DFT results

Crystal  Symmetry  Method  Reflectivity at 450 nm [%]  Reflectivity at 550 nm [%]  Reflectivity at 633 nm [%]  Reflectivity at 650 nm [%]
orthorhombic Al$_{3}$La$_{2}$Zn  Fmmm, orthorhombic  r²SCAN  51  53  55  55
orthorhombic Nb$_{2}$NiSi$_{2}$  Immm, orthorhombic  r²SCAN  49  48  50  51
Ru2Zn2P  P4/mbm  r²SCAN  49  44  51  53
double perovskite Ba$_{2}$O$_{6}$ReY  -  r²SCAN  15  13  12  11
cubic CaPtSi  P2$_{1}$3, cubic  r²SCAN  53  52  56  55
tetragonal AuHfIn  I4/mmm, tetragonal  r²SCAN  61  61  57  56
La2MgIr2  P4/mbm  r²SCAN  56  57  58  59
monoclinic Ag$_{5}$Ga$_{4}$Zn  C2/m, monoclinic  r²SCAN  75  76  76  75